Calculated properties

[PBE+D3(BJ)] HfSnS4 (space group P2/m): ⟨d⟩ from the Sn site to its 6 NNs = 2.581 Å
[LDA] Sn2Ge2Se3Te3 (space group Cm): ⟨d⟩ from the Sn site to its 6 NNs = 2.882 Å
[PBE] HfSnO4 (space group P2/c): ⟨d⟩ from the Sn site to its 6 NNs = 2.093 Å
[PBEsol] Sr2HfSnN4 (space group C2/m): ⟨d⟩ from the Sn site to its 6 NNs = 2.301 Å
[r2SCAN] SnWO5 (space group C2): ⟨d⟩ from the Sn site to its 6 NNs = 2.065 Å
[PBEsol] Sn3TeSSe4 (space group Cm): ⟨d⟩ from the Sn site to its 6 NNs = 2.731 Å
[PBE+D3(BJ)] NbSn2Se6 (space group C2/m): ⟨d⟩ from the Sn site to its 6 NNs = 2.741 Å
[PBE] SnSe2O6 (space group P21/c): ⟨d⟩ from the Sn site to its 6 NNs = 2.089 Å
[PBE] Mg5SnO6 (space group C2/m): ⟨d⟩ from the Sn site to its 6 NNs = 2.418 Å
[r²SCAN+rVV10] SnMoSe4 (space group P2/m): ⟨d⟩ from the Sn site to its 6 NNs = 2.744 Å
[PBEsol] Sn8SSe3Te4 (space group C2/m): ⟨d⟩ from the Sn site to its 6 NNs = 3.048 Å
[PBE] Ca2SnTeO6 (space group C2/m): ⟨d⟩ from the Sn site to its 6 NNs = 2.107 Å
[PBEsol] NbSn2Te6 (space group C2/m): ⟨d⟩ from the Sn site to its 6 NNs = 2.998 Å
[LDA] Hf3SnSe8 (space group C2/m): ⟨d⟩ from the Sn site to its 6 NNs = 2.703 Å
[PBEsol] SnMoS5 (space group Pmn21) (remark: doubtful): ⟨d⟩ from the Sn site to its 6 NNs = 2.874 Å
[PBE+D3(BJ)] Sn4Se3S5 (space group Cm): ⟨d⟩ from the Sn site to its 6 NNs = 2.638 Å